Computed values

| formula | symmetry | case | functional | remark | result |
|---|---|---|---|---|---|
| bare amorphous HfO2 | - | reaction Hf(Me2amd)* + H(Me2amd)(g) → Hf(Me2amd)2* + H* (on O) (Me2amd = N,N'-dimethylacetamidinate) at a top Hf atom (originally bonded to 5 O), 1.19 nm² cell | RPBE//r2SCAN+rVV10 | not checked against measurements; a state may be metastable; one patch of a glass that a learned potential made | reaction energy for uptake of the ligand 1.34 eV |
| aqueous cleavage of the Si-C bond of SiF-CH2 at a corner of the cage Si4(CH2)6, whose other corners bear H (a cluster model of SiC) by water | - | neat H₂O, associative path, 3 added explicit H₂O | LC-ωPBE-D3(BJ)/SMD//B3LYP-D4 | this method missed its lab check | Gibbs energy change ΔG for forming the prereaction complex from the separated reactants at 25 °C 21.6 kJ/mol; ΔG_TS1 relative to the sum of the isolated reactants (Si–O bond making, T = 25 °C) 129.2 kJ/mol; G(first intermediate, adduct) − G(separated reactants) at 25 °C 119.4 kJ/mol; relative free energy at 25 °C of the adduct formed as the second intermediate, with the sum of the isolated reactants set to zero 154.0 kJ/mol; Gibbs energy of the third transition state relative to the separated reactants (Si-C breaks and H transfer, 25 °C) 197.0 kJ/mol; product-complex free energy at 25 °C, referenced to the free reactants -50.4 kJ/mol |
| thermal ALD of NiAl on Al/Ni-terminated NiAl(110) from NiCp(NO), then Al(CH3)3, then H2 | - | doses: 10 Pa for 2 s then 100 Pa for 10 s then 100 Pa for 10 s, with 5 s purges | a mean-field microkinetic model on r2SCAN+rVV10//rev-vdW-DF2 (worse than guessing on published processes) | this model missed its lab check; the model has no sink for the precursor's carbon, so any that stays limits growth; saturation is unsure, as dense layers rebuild the surface; the cycles deposit an excess of the co-reactant's metal, with solid Al2O3 favoured | net Al atom uptake per ALD cycle at 400 °C 1.9 atoms/nm²; net Ni atom uptake per ALD cycle at 400 °C 0.023 atoms/nm² |
| amorphous InGaO_x (In/Ga = 2/1) | - | O atom (bonded to 2 In and 2 Ga at 1.90 to 2.29 Å), pristine structure from quench run 2 | LAK on r2SCAN geometries | such values missed their lab check; a learned potential made the glass | ¹⁷O QCC (C_Q) 3.10 MHz |
| the gas-phase dissociative electron attachment e⁻ + SiFCl2I → SiCl2I + F⁻ | - | - | ωB97M-V//ωB97X-D3(BJ) | not checked against measurements | thermochemical threshold at 0 K 3.14 eV |
| Gd,Ta co-doped antipolar orthorhombic Pbca Hf₀.₅Zr₀.₅O₂ with 3.12% Gd and 3.12% Ta on the cation sites | - | stress-free, Hf₁₅Zr₁₅GdTaO₆₄ SQS supercell, one configuration | HSE06 on r2SCAN+rVV10 geometries | not checked against measurements; 4f levels left out | computed E_gap (counting any defect levels) 5.37 eV |
| gas-phase dissociation GaCl2(OiPr) → GaCl2 + OiPr | - | - | B2GP-PLYP-D3(BJ)//ωB97X-D3(BJ) | not checked against measurements | BDE(0 K) 3.84 eV |
| m-ZrO₂ | - | Ruᵢ center, Δμi = 0 for all elements, relative to the elemental phases | HSE | a lower state may be missing; a hybrid suits this metal reservoir poorly; not checked against measurements | defect formation energy at mid-gap 2.85 eV; most stable charge state with the Fermi level at midgap 2 e; defect formation energy of the +4 charge state for EF at the valence band edge -5.41 eV; defect formation energy of the +3 charge state for EF at the valence band edge -4.23 eV; defect formation energy of the +2 charge state for EF at the valence band edge -2.41 eV; defect formation energy of the +1 charge state for EF at the valence band edge 0.52 eV |
| aqueous oxidation of the Si-As bond of SiH2(OH)-AsH2 (a cluster model of arsenic-doped silicon) by HO2⁻ | - | 1 M etchant, +3 explicit H2O, multi-step oxidation | LC-ωPBE-D3(BJ)/SMD//B3LYP-D4 | this method missed its lab check; the change with temperature is unreliable | per-bond log10 TST rate (rate in s⁻¹) for 1 M etchant at T = 80 °C 4.0 |
| diamond-cubic Ge | Fd-3m | interstitial O next to interstitial O, at the measured lattice, charge 0, atom: O with 2 Ge at 1.79 to 1.82 Å, part of the defect | HSE06 ΔSCF on r2SCAN geometries | such values missed their lab check; one k-point can split like atoms by about 0.3 eV | O 1s core-level binding energy shift relative to interstitial O in charge state 0 0.00 eV |
| amorphous InGaZnO₄ with a low mass density of 5.53 g cm⁻³ | - | Ga atom (bonded to 5 O; 3.61 Å from the defect) at interstitial H (charge -1; as a hydroxyl; nearest metals Zn at 2.4 Å, Zn at 2.5 Å, Zn at 2.6 Å, In at 3.3 Å and Ga at 3.4 Å) | HSE06 on r2SCAN geometries | such values missed their lab check; a learned potential made the glass; it may ionize in a larger cell; metals trap two of the electrons, and in HSE06 such forms are almost never as stable as charge +1; includes a lasting rearrangement of the glass; the sign means little, as η is near 1 | C_Q (e²qQ/h) of ⁷¹Ga 18.8 MHz |
| amorphous oxide with a metal composition of In:Ga:Zn = 5:1:3 | - | O atom (bonded to 2 In and 1 Zn; to 2 In and 2 Zn without the defect; 2.40 Å from the defect) at an O vacancy (charge +2; the missing O was bonded to 3 In and 1 Zn; nearest metals In at 2.3 Å, In at 2.3 Å, Zn at 2.6 Å, In at 2.6 Å and In at 3.7 Å) | r²SCAN | such values missed their lab check; a learned potential made the glass | ¹⁷O QCC (C_Q) 4.13 MHz; electric field gradient asymmetry parameter 0.88 |
| shorted metal/Al₀.₆₇Sc₀.₃₃N/metal structure ((0001)-oriented wurtzite film, Re(0001) electrodes) | - | 8 cation planes thick, ordered alloy with zigzag chains of the rarer cation, hcp Re strained to fit the film, abrupt single-domain model, at the interface that the polarization points toward | r2SCAN+rVV10 | not checked against measurements | areal density of Sc(film)–Re(electrode) contacts 25.3 per nm²; shortest distance from a film scandium atom to an electrode rhenium atom 2.66 Å; average Sc–Re contact length (Sc in the film, Re in the electrode) 3.61 Å; areal density of Al(film)–Re(electrode) contacts 21.7 per nm²; shortest distance from a film aluminum atom to an electrode rhenium atom 2.87 Å; average Al–Re contact length (Al in the film, Re in the electrode) 2.92 Å |
| zb-AlN:Be,Si with Be on 12.5% and Si on 12.5% of cation sites | - | stress-free, Al₃₆Be₆Si₆N₄₈ SQS supercell, one configuration | r2SCAN+rVV10 | not checked against measurements | lattice constant a 4.295 Å |
| amorphous GaZnO_x (Ga/Zn = 1/2) | - | Ga atom (bonded to 4 O; 3.57 Å from the defect) at an O vacancy (charge 0; the missing O was bonded to 1 Ga and 2 Zn; nearest metals Ga at 1.5 Å, Zn at 1.6 Å, Zn at 2.0 Å, Ga at 3.1 Å and Zn at 3.6 Å) | r²SCAN | such values missed their lab check; a learned potential made the glass | C_Q (e²qQ/h) of ⁷¹Ga 12.3 MHz; electric field gradient asymmetry parameter 0.76 |
| Ce-alloyed polar Pca2₁ ZrO₂ with Ce on 3.12% of cation sites | - | stress-free, single Zr₃₁CeO₆₄ special quasirandom structure, collective polarization reversal through the Pbcm intermediate with oxygen crossing the cation planes | r2SCAN+rVV10 | - | mean anion displacement relative to the cations 0.707 Å; effective anion charge averaged over the switching path -2.03 e |
| dissociative electron attachment to gas-phase SbCl₂I yielding Cl⁻ and SbClI | - | - | B2GP-PLYP-D3(BJ)//ωB97X-D3(BJ) | not checked against measurements | thermochemical threshold at 0 K -0.27 eV |
| Be-doped monoclinic ZrO₂ (P21/c) with Be on 3.12% of cation sites and charge-compensating vacancies on 1.56% of O sites | - | Zr₃₁BeO₆₃ SQS supercell, one configuration, matched to the polar phase's (001) plane at -2% biaxial strain, own lowest-energy orientation | r2SCAN+rVV10 | not checked against measurements | ⟨ε^S⟩, static relative permittivity 18.8; static permittivity normal to the film at fixed strain, with its long axis along the film's normal and its twofold axis in the film's plane 16.2; direction-averaged optical permittivity 4.84; minimum principal value of the static relative permittivity tensor at fixed strain 16.1; middle principal static relative permittivity at fixed strain 19.9; maximum principal value of the clamped static dielectric tensor (constant strain) 20.3 |
| reaction Ni(CH2CHCH2)(Cp)* → Ni(Cp)* + CH2CHCH2* on Ni/Si-terminated NiSi(111) | - | - | rev-vdW-DF2 | this method missed its lab check | activation energy (Ea) relative to the adsorbed reactant state 0.48 eV; TS energy vs. gas-phase reactant -1.44 eV |
| reaction 2 Mo(s) + NH3(g) → Mo2N(s) + 3/2 H2(g) | - | - | rev-vdW-DF2 | not checked against measurements | ZPE-uncorrected reaction energy (electronic energies only) -0.29 eV; reaction free energy ΔG(T = 200 °C, pi = 1 bar for each gas) -0.78 eV; reaction free energy ΔG(T = 300 °C, pi = 1 bar for each gas) -0.82 eV; reaction free energy ΔG(T = 400 °C, pi = 1 bar for each gas) -0.86 eV |
| a-SiO₂ terminated by OH at an areal density of 4.1 nm⁻² | - | band of the O-H stretch of hydrogen-bonded OH bonded to Si (the higher in wavenumber of 2 such; one mode per cell) at the reacting site before the step O-H* + Hf(NEtMe)4 → O-Hf(NEtMe)3* + HNEtMe, slab model with a cell area of 1.5 nm² | r2SCAN+rVV10 | such values missed their lab check in r2SCAN+rVV10; one small patch, and a learned potential made the glass; rough for a hydrogen-bonded group | fundamental frequency in the Morse oscillator model 3388 cm-1 |
| orthorhombic PdSi | Pnma | vacancy-mediated Si self-diffusion jump, 3.61 Å hop along (0.15, -0.5, -0.5) in fractional coordinates | GGA-PBEsol | not checked against measurements | migration energy Em 1.24 eV |
| clean Ru(0001) surface | - | reaction [S]* + HfCl4 → Cl* + [S]HfCl3* at a full inhibitor layer of benzenethiol (bound by PhSH → C6H5* + S* + ½ H2; 1.9 per nm²), 1.57 nm² periodic slab model | optB88-vdW//r2SCAN+rVV10 | not checked against measurements; the separated products may be too high | ΔE_rxn (separated reactants → separated products) 3.98 eV |
| two-atom system of uncharged O and Mo in free space | - | lowest electronic state obtained, classical binary collision, repulsive part of the potential only, energy in the centre-of-mass frame | scalar-relativistic PBE0 | not checked against measurements | MTCS at 100 eV 2.48 Å²; MTCS at 300 eV 1.57 Å²; MTCS at 1000 eV 0.796 Å²; MTCS at 3000 eV 0.359 Å² |